Computed values

Within B3LYP, WO3 (space group P-42_1m, #113) (-1.5% (001) biaxial strain) is found to have a computed band gap Eg of 2.53 eV. As measured, unstrained WO3 (P21/c) has a band gap of 2.7 eV (indirect).